* H at the Σ9 (221)[1-10] symmetric tilt grain boundary in fcc Ir, one solute atom per 0.89 nm²: RPBE (remark: the same calculation in r2SCAN missed its lab check) segregation energy from an interstitial site in bulk Ir (negative if bound) (most stable site) -0.78 eV
* C at the coincidence interface of Ir(111) with cubic (3C) SiC(111) terminated by Si, one solute atom per 0.77 nm², matched at 4:3 surface cells, rotated by 30°, SiC strained by 1.9% and 1.9%: RPBE (remark: not checked against measurements; an idealized interface, with no sites tried inside the SiC) segregation energy from an interstitial site in bulk Ir (negative if bound) (most stable site) -0.75 eV